DFT results

La2ZnVO6 in R-3, Al substituting for Zn, 1 in 4 by r²SCAN => total spin magnetic moment of the cell 5 Bohr magnetons, highest spin magnetic moment among all atomic sites 1.082 Bohr magnetons